the (001) SrCuO4 surface (space group P-1) (18.4 Å thick layer) was studied in DFT (r2SCAN), where its surface energy per unit area equals 0.66 J m⁻².
Within hybrid DFT (HSE06), the (110) surface of Ni3ZnAl2 (space group P4/mmm) (4.1 Å film) (remark: doubtful) is found to have a work function of 4.60 eV.
MgHgGePbP4 (space group I-4) was studied in DFT (r2SCAN), where its density equals 5.356 g/cm3, its mean NN distance equals 2.427 Å, its unit-cell edge length a equals 5.875 Å, its c-axis lattice parameter equals 11.29 Å, its mean interatomic distance between mercury and its 4 nearest neighbouring atoms equals 2.557 Å and its mean interatomic distance between magnesium and its 4 nearest neighbouring atoms equals 2.554 Å.
The (11-20) surface of In3GaAsSb3 (space group R3m) (8.9 Å film) was studied in hybrid DFT (HSE06), where its electron affinity χ equals 3.67 eV.
S replacing P (next to 3 B) in InBP2 (space group R3m) (with 6.25% sulfur) was studied in r2SCAN+SOC (remark: doubtful: the cells may differ in a second way, such as a distortion that only some of them made, so their differences needn't come from the stated change), where its electronic DOS in a window of about ±0.4 eV centered on the Fermi energy equals 0.161 states/eV per atom.
NiCuIn4 (space group P4/mmm) was studied in PET-OMat-S (machine-learned potential), where its bulk modulus K equals 61 GPa.
the (001) SrNiSi surface (space group P213) (9.4 Å thick layer) was studied in HSEsol, where its calculated bandgap equals 0.00 eV.
Nb replacing Re in a sheet of ZrReS4 (1/6 substitution) was studied in DFT (r2SCAN), where its electron affinity χ equals 5.75 eV.
Within DFT (r2SCAN), the neutral Cu interstitial in Ni5O8 (space group R-3m) (26-atom host supercell) (remark: doubtful) is found to have a maximum host-atom displacement of 0.226 Å.
Within hybrid DFT (HSE06), Ni substituting for Mg in chalcopyrite MgSiP2 (space group I-42d) (1 in 8) is found to have a calculated largest energy gap near the Fermi level of 1.179 eV and a calculated energy gap between occupied and unoccupied states of 1.179 eV. Experiment gives undoped MgSiP2 (chalcopyrite, I-42d) a band gap of 2.03 eV (298 K, pseudodirect, E perpendicular to c, photoconductivity).
The (100) surface of Ag2Al (space group P4/nmm) (4.3 Å film) was studied in hybrid DFT (HSE06), where its work function equals 4.29 eV.
Within DFT (r2SCAN), the neutral Cu vacancy in Nb5Pt4Cu (space group P4/mmm) (40-atom host supercell) (remark: doubtful) is found to have an electronic DOS in a window of about ±0.4 eV centered on the Fermi energy of 0.741 states/eV per atom.
Within HISS, Ni replacing Zn in CrPd6Zn (space group Pmmm) (1/4 substitution) is found to have an electronic DOS in a window of about ±0.4 eV centered on the Fermi energy of 0.374 states/eV per atom, a DOS spin polarization near EF of -38.50 %, a total spin magnetic moment of the cell of 5.674 μB and a largest local magnetic moment (spin contribution) of 3.754 μB.
Within DFT-PBEsol, the (11-20) Pb2SnSeTe2 surface (space group P3m1) (6.7 Å thick layer) is found to have a surface energy per unit area of 0.45 J m⁻².
In substituting for Ti in ZrTiSe4 (space group P2/m) (1 in 4) was studied in r2SCAN+D3(BJ), where its electronic DOS in a window of about ±0.4 eV centered on the Fermi energy equals 0.245 states/eV per atom.
ScBi3O6 (space group P21/c) was studied in hybrid DFT (HSE06), where its E_f equals -1.68 eV/atom.
Within DFT (LDA), the (100) ZrCuSi2 surface (space group P4/nmm) (3.7 Å thick layer) is found to have an electronic DOS in a window of about ±0.2 eV centered on the Fermi energy of 0.694 states/eV per atom.
Sn replacing In (next to 2 As and 2 P) in In2Ga4P3As3 (space group P1) (1/4 substitution) was studied in DFT (r2SCAN), where its unit-cell edge length a equals 4.073 Å, its b equals 6.617 Å, its c-axis lattice parameter equals 10.64 Å, its mean dopant-site bond length (CN = 4) equals 2.571 Å and its relative change in mean atomic volume equals 0.865 %.
Within DFT (r2SCAN), the neutral vanadium vacancy in VFe2Pt9 (space group P4/mmm) (relative to the pure elements, supercell of 48 atoms) is found to have an E_f of 2.37 eV.
Within hybrid DFT (HSE06), Hf2Zn3Ga (space group Pmm2) is found to have an electronic DOS in a window of about ±0.4 eV centered on the Fermi energy of 0.345 states/eV per atom.
P replacing Te (site 1 of 2) in Y6ZnTe3S2 (space group C2/m) (1/9 substitution) was studied in DFT-PBEsol, where its substitution energy equals -0.28 eV.
Neutral antisite Sb on the Co sublattice in Ti2FeCoSb2 (space group R3m) (24-atom host supercell) was studied in DFT (r2SCAN), where its electronic DOS in a window of about ±0.4 eV centered on the Fermi energy equals 0.326 states/eV per atom, its total spin magnetic moment of the cell equals 0.050 μB and its largest local magnetic moment (spin contribution) equals 0.343 μB.
Au5Sn (space group C2/m) was studied in DFT (r2SCAN), where its reflectivity R(λ = 589 nm) equals 76.33 % and its optical constant k at λ = 193 nm equals 1.740.
Within rev-vdW-DF2, SbSe2 (space group P-1) is found to have a volume of 28.4 Å^3/atom.